{"formula": "Ti2TaO6", "sg": "P-421m", "xc": "r2SCAN+U", "magnetic moment [μB/atom]": 0.11}
{"formula": "cadmium(II) telluride", "measured": "density = 5.849 g/cm³, cohesive energy = 2.2 eV per atom", "xc": "r2SCAN+rVV10", "theoretical density [g/cc]": 5.75, "cohesive energy [eV atom⁻¹]": 2.43}
{"formula": "YRu3P4", "sg": "P-6m2", "xc": "r2SCAN+rVV10", "V/N [Å3/atom]": 15.8}
{"formula": "Na2ZrS3", "sg": "C2/m", "xc": "r2SCANh", "E_f [eV atom⁻¹]": -1.75}
{"formula": "Ti2Ni3Bi3", "sg": "P4/m", "xc": "r2SCAN+rVV10", "theoretical density [g/cc]": 9.88, "ΔE vs. competing phases [meV/atom]": 123, "cohesive energy [eV atom⁻¹]": 4.21, "electronic density of states at the Fermi level N(EF) [per eV per atom]": 0.43}
{"formula": "YMnC", "sg": "Pnma", "xc": "GGA-PBEsol", "theoretical density [g/cc]": 5.78, "ΔE vs. competing phases [meV/atom]": 142, "electronic density of states at the Fermi level N(EF) [per eV per atom]": 0.32}
{"formula": "MnFeF5", "sg": "Immm", "xc": "r2SCAN+U", "theoretical density [g/cc]": 3.58}
{"formula": "InSbO4", "sg": "I41md", "case": "no spin", "xc": "r2SCAN meta-GGA", "V/N [Å3/atom]": 12.3}
{"formula": "RbTiCdAs2", "sg": "Pbcm", "xc": "r2SCAN meta-GGA", "theoretical bandgap energy [eV]": 0.00}
{"formula": "Li2AuSiO4", "sg": "C2/c", "xc": "r2SCAN meta-GGA", "maximum local magnetic moment [μB]": 0.44, "volume magnetization μ0M [T]": 0.00, "ferromagnetic stabilization energy relative to the lowest competing magnetic order [meV per magnetic atom]": -62}
{"formula": "CrRu3Ga2", "sg": "P-3m1", "xc": "r2SCAN meta-GGA", "V/N [Å3/atom]": 13.5}
{"formula": "(111)-oriented Ta3W surface", "sg": "Pm-3n", "xc": "r2SCAN meta-GGA", "WF [eV]": 3.95}
{"formula": "BaGeO2(SO4)", "sg": "Cmcm", "xc": "r2SCAN meta-GGA", "theoretical density [g/cc]": 4.50, "ΔE vs. competing phases [meV/atom]": 276, "cohesive energy [eV atom⁻¹]": 4.84}
{"formula": "ScSnSbS5", "sg": "P2_1/m", "xc": "r2SCAN+rVV10", "theoretical density [g/cc]": 3.95, "ΔE vs. competing phases [meV/atom]": 17, "cohesive energy [eV atom⁻¹]": 4.20}
{"formula": "ordered Sc0.8Al0.2N", "sg": "P3m1", "xc": "r2SCAN meta-GGA", "theoretical bandgap energy [eV]": 1.23}
{"formula": "MgMoCo", "sg": "Pc", "xc": "r2SCAN meta-GGA", "remark": "the magnetic order is undecided", "maximum local magnetic moment [μB]": 1.94, "volume magnetization μ0M [T]": 0.43, "absolute DOS spin polarization at EF [%]": 29, "ferromagnetic stabilization energy relative to the lowest competing magnetic order [meV per magnetic atom]": -1}
{"formula": "Cu2RuO3", "sg": "Pnna", "xc": "r2SCAN meta-GGA", "theoretical density [g/cc]": 7.10, "ΔE vs. competing phases [meV/atom]": 129, "cohesive energy [eV atom⁻¹]": 4.49, "electronic density of states at the Fermi level N(EF) [per eV per atom]": 0.18}
{"formula": "GdNi2O4", "sg": "Fd-3m", "xc": "r2SCAN meta-GGA", "theoretical density [g/cc]": 6.88, "ΔE vs. competing phases [meV/atom]": 197, "cohesive energy [eV atom⁻¹]": 5.42, "electronic density of states at the Fermi level N(EF) [per eV per atom]": 0.56}
{"formula": "CuCd2O3", "sg": "P2_1/c", "xc": "a learned potential, on a structure that the potential relaxed and DFT didn't", "volume of the MLFF-optimized structure without DFT optimization [Å3/atom]": 11.65, "MLIP formation energy (MLIP-relaxed structure, no DFT relaxation) [eV atom⁻¹]": -1.043, "ΔE_MLIP vs. competing phases (MLIP-relaxed, not DFT-relaxed) [meV/atom]": 83}
{"formula": "In2VAsSe6", "sg": "P1", "xc": "r2SCAN+rVV10", "E_f [eV atom⁻¹]": -0.58}
{"formula": "La2ZrTi4N8", "sg": "I4/mmm", "xc": "r2SCAN meta-GGA", "magnetic moment [μB/atom]": 0.00}
{"formula": "NaTiHg", "sg": "P2_1/m", "xc": "r2SCAN meta-GGA", "V/N [Å3/atom]": 22.1}
{"formula": "Ta2Mn3Cu", "sg": "P6_3/mmc", "xc": "r2SCAN meta-GGA", "incompressibility [GPa]": 123}
{"formula": "Mg3Rh2Sb4", "sg": "P-3m1", "xc": "r2SCAN+rVV10", "magnetic moment [μB/atom]": 0.00}
{"formula": "manganese(IV) oxide", "sg": "I4/m", "xc": "r2SCANh", "magnetic moment [μB/atom]": 0.00}
{"formula": "MgHgZn2S4", "sg": "I-4", "case": "(110) surface", "xc": "r2SCAN meta-GGA", "remark": "perhaps lowered by a distortion", "surface energy [J/m²]": 0.83}
{"formula": "Sr2YBiSe5", "sg": "Cm", "xc": "r2SCAN meta-GGA", "magnetic moment [μB/atom]": 0.00}
{"formula": "Al12W5O33", "sg": "C2/m", "xc": "HSE06 hybrid DFT", "theoretical bandgap energy [eV]": 1.85}
{"formula": "Fe2GaVO6", "sg": "R3", "xc": "r2SCAN+U", "theoretical density [g/cc]": 5.41, "ΔE vs. competing phases [meV/atom]": 31}
{"formula": "LuZrMnB6", "sg": "Pbam", "xc": "r2SCAN meta-GGA", "theoretical density [g/cc]": 7.47, "ΔE vs. competing phases [meV/atom]": 7, "cohesive energy [eV atom⁻¹]": 6.41, "electronic density of states at the Fermi level N(EF) [per eV per atom]": 0.13}
{"formula": "(001)-oriented Mn2Fe3 surface", "sg": "Cmme", "xc": "r2SCAN meta-GGA", "WF [eV]": 3.93}
{"formula": "Fe5OsAl2", "sg": "P4_2/mcm", "xc": "r2SCAN meta-GGA", "maximum local magnetic moment [μB]": 2.77, "volume magnetization μ0M [T]": 1.52, "absolute DOS spin polarization at EF [%]": 48, "ferromagnetic stabilization energy relative to the lowest competing magnetic order [meV per magnetic atom]": 68.1}